Formula & Symmetry & System & Method & Remark & Result \\
\hline
BaCuGa & C2/m & (100) surface & DFT-r2SCAN & - & work function Φ 3.30 eV \\
CaCs$_{2}$GeTe$_{2}$Se$_{2}$ & No. 42 & (010)-oriented surface & HSE06, as a correction to r2SCAN+rVV10 & - & E$_{vac}$ − E$_{VBM}$ (HSE06) 3.90 eV; hybrid-functional (HSE06) electron affinity at the most stable facet 1.94 eV \\
tungsten molybdenum nickel phosphide (WMoNi$_{2}$P$_{4}$) & No. 187 & - & DFT-r2SCAN & - & bulk modulus K 203 GPa \\
intermetallic ZrPt$_{8}$Be$_{4}$ & No. 139 & (110)-oriented surface, another termination & DFT-r2SCAN & - & surface energy 1.58 J m⁻² \\
La$_{5}$CaSi$_{12}$ON$_{21}$ & No. 1 & - & r2SCAN+U, at the ground state's structure & - & predicted Ce³⁺ 5d level position below the host CBM 0.80 eV \\
AuAgTeS$_{3}$ & No. 11 & (110)-oriented surface & DFT-r2SCAN & - & surface energy 0.30 J m⁻² \\
barium tin oxide (Ba$_{8}$SnO$_{6}$) & No. 139 & (100)-oriented surface & DFT-r2SCAN & on (100), C next to Ba, H to O & r2SCAN dissociative adsorption energy of CH$_{4}$ (adjacent fragments) 0.25 eV \\
ZnBa$_{2}$TeO$_{6}$ & No. 225 & - & r2SCAN+rVV10 & - & mass per unit volume 7.00 g/cm^3; energy above the convex hull of competing phases -59 meV atom⁻¹; cohesive energy per atom 4.87 eV per atom \\